orthorhombic V2MoSn (space group Ama2)
functional: SevenNet-0 (machine-learned potential)
mean atomic volume: 15.8 Å³ per atom

trigonal In3AlP3As (space group P3m1), -2.25% biaxial strain in the (0001) plane
functional: DD-r2SCANH
computed Eg: 1.44 eV

rhombohedral carbon dioxide (space group R-3m), at 0.5 GPa
functional: r2SCAN+D3(BJ)
onset of the high-absorption region (α ≥ 10/μm): 8.429 eV
reflectivity at 589 nm: 4.957 %
RI at 589 nm: 1.573
Im(ñ) at 589 nm: 0.000
RI at 193 nm: 1.806
Im(ñ) at 193 nm: 0.000
observed: CO2 (solid, Pa-3) at ambient pressure: refractive index 1.41 (at 589 nm)

Cu4P6N12O (space group I-43m)
functional: LDA
density of states within about 0.4 eV of the Fermi energy: 0.553 states/eV per atom
DOS spin polarization near EF: -25.20 %
maximum spin magnetic moment on a single atom: 0.465 Bohr magnetons